DFT results

ordered Hf0.5Zr0.5O2 [No. 7], V_O–Al_Hf center, polar orthorhombic phase, Hf and Zr in alternate (001) planes, charge +2, spin 1/2, on the O site with 2 Hf and 2 Zr at a mean 2.19 Å, about C1 symmetry, nucleus: Zr with 7 O at 2.01 to 2.36 Å, 2.36 Å from the atom with the most spin | HSE06 hybrid DFT (remark: the isotropic part is numerically unsure by about 3 MHz; the isotropic part lacks core polarization) | a_iso(⁹¹Zr): 2.76 MHz
monoclinic ZrO2 [P21/c], As on O's site, charge 0, spin 1/2, on the O site with 3 Zr at a mean 2.09 Å, about C1 symmetry, nucleus: Zr with 6 O at 2.03 to 2.27 Å and 1 As at 2.83 Å, 2.83 Å from the atom with the most spin | HSE06 hybrid DFT (remark: this charge is never the stable one; the isotropic part is numerically unsure by about 3 MHz; the isotropic part lacks core polarization) | a_iso(⁹¹Zr): -14.9 MHz